Simulation summary

r2SCAN run on Ta (P42/mnm, tetragonal), diffusion of interstitial He, at the top of the highest barrier on the 3D diffusion pathway, 3 Ta neighboring He finished: vibrational energy ħω of He in the fixed host (lower of two modes across the path) = 81 meV, vibrational energy ħω of He in the fixed host (higher of two modes across the path) = 101 meV
r2SCAN run on Al (Fm-3m, cubic), point defect He(i), most favorable position, He 6-fold coordinated by Al finished: vibrational energy ħω of He in the fixed host (lowest of three modes) = 55 meV, vibrational energy ħω of He in the fixed host (middle of three modes) = 55 meV, vibrational energy ħω of He in the fixed host (highest of three modes) = 55 meV